DFT results

Within MACE-MPA-0 (machine-learned potential), triclinic ordered In$_{1.5}$Ga$_{0.5}$Se$_{1.5}$S$_{1.5}$ (P1) is found to have a ΔH$_f$ of -0.47 eV atom⁻¹.
Within MACE-MPA-0 (machine-learned potential), chalcopyrite SnZnSb$_2$ is found to have a ΔH$_f$ of -0.06 eV atom⁻¹.
Within r²SCAN+rVV10, monoclinic Ti$_2$TaSe$_6$ (C2/m) is found to have a ΔH$_f$ of -1.18 eV atom⁻¹.
TiMo3N4 (P63/mmc) was studied in r²SCAN (remark: doubtful: it includes the strain energy of another functional's geometry), where its ΔH$_f$ equals -0.82 eV atom⁻¹.
orthorhombic TaScB$_2$ (Pmn2$_1$) was studied in rev-vdW-DF2 (remark: doubtful: it includes the strain energy of another functional's geometry), where its ΔH$_f$ equals -0.67 eV atom⁻¹.
rhombohedral InTe (R3m) was studied in PBE+D3(BJ), where its ΔH$_f$ equals -0.27 eV atom⁻¹. Experiment gives InTe (I4/mcm) a formation enthalpy of -17.2 kcal/mol (298 K).
Within PBE, orthorhombic ordered LiAgSnSb$_{1.5}$As$_{0.5}$ (Fmm2) is found to have a ΔH$_f$ of -0.16 eV atom⁻¹.
Within PET-MAD-S 1.6 (machine-learned potential), Ti4C3N (R-3m) is found to have a ΔH$_f$ of -1.31 eV atom⁻¹.